{"formula": "HfAg", "sg": "P4/nmm", "case": "[100], [001] shear strain component = +2.25%", "xc": "HSE06", "N(E) within ~0.2 eV of EF [states/eV per atom]": 0.410, "mean Fermi velocity ⟨vF⟩ [10⁵ m/s]": 5.735}
{"formula": "PdIn", "sg": "Pm-3m", "xc": "LDA", "N(E) within ~0.2 eV of EF [states/eV per atom]": 0.377, "mean Fermi velocity ⟨vF⟩ [10⁵ m/s]": 9.341}
{"formula": "LaPdCuLi", "sg": "R3m", "xc": "r²SCAN", "N(E) within ~0.2 eV of EF [states/eV per atom]": 0.455, "mean Fermi velocity ⟨vF⟩ [10⁵ m/s]": 4.639}
{"formula": "Ba2CuP2", "sg": "Cmc2_1", "case": "[100], [001] shear strain component = +1.5%", "xc": "r²SCAN", "N(E) within ~0.2 eV of EF [states/eV per atom]": 0.587, "strain energy [meV/atom]": 0.352, "shearing stress [GPa]": 0.254}
{"formula": "Ti2Mn2Co2AlGe", "sg": "P-4m2", "case": "on the lattice of Ti2Mn2Ir2AlGe", "xc": "r²SCAN", "remark": "doubtful", "N(E) within ~0.2 eV of EF [states/eV per atom]": 0.999, "degree of spin polarisation around EF [%]": -50.69, "maximum local spin moment [Bohr magnetons]": 3.336}
{"formula": "ZrWCoSi2", "sg": "I-4m2", "case": "biaxially strained by +1.5% in the (001) plane", "xc": "rMS-RPBEl", "N(E) within ~0.2 eV of EF [states/eV per atom]": 0.719, "degree of spin polarisation around EF [%]": -19.97, "maximum local spin moment [Bohr magnetons]": 1.252}
{"formula": "Ba3Cu2O5", "sg": "Immm", "xc": "BEEF-vdW", "N(E) within ~0.2 eV of EF [states/eV per atom]": 0.227}
{"formula": "TiPt7", "sg": "I4/mmm", "xc": "GGA-PBEsol", "N(E) within ~0.2 eV of EF [states/eV per atom]": 0.928}
{"formula": "Sc5SnSe4", "sg": "I4/m", "xc": "WC", "N(E) within ~0.2 eV of EF [states/eV per atom]": 0.522}
{"formula": "TiMnFePt", "sg": "Pmmm", "case": "+1.2% uniaxial strain along [001]", "xc": "r²SCAN", "remark": "doubtful", "N(E) within ~0.2 eV of EF [states/eV per atom]": 0.532, "mean Fermi velocity ⟨vF⟩ [10⁵ m/s]": 3.088, "degree of spin polarisation around EF [%]": -71.67, "maximum local spin moment [Bohr magnetons]": 3.647, "strain energy [meV/atom]": 0.440, "uniaxial normal stress (compression negative) [GPa]": 1.195}
{"formula": "Ni5GeSi", "sg": "P4/mmm", "case": "+1% biaxial strain in the (110) plane", "xc": "r²SCAN", "N(E) within ~0.2 eV of EF [states/eV per atom]": 0.259, "strain energy [meV/atom]": 2.358, "average in-plane normal stress (+ tensile, − compressive) [GPa]": 3.297}
{"formula": "hexagonal Mn3Ge", "sg": "P6_3/mmc", "case": "uniaxially strained by +1.5% along [0001], zero transverse strain", "xc": "r²SCAN", "N(E) within ~0.2 eV of EF [states/eV per atom]": 0.740, "maximum local spin moment [Bohr magnetons]": 3.554, "strain energy [meV/atom]": 1.738, "uniaxial normal stress (compression negative) [GPa]": 2.164, "experiment": "unstrained Mn3Ge (D0_19, P63/mmc): ordered moment 2.4 μB (for Mn, 77 K, composition Mn3.4Ge)"}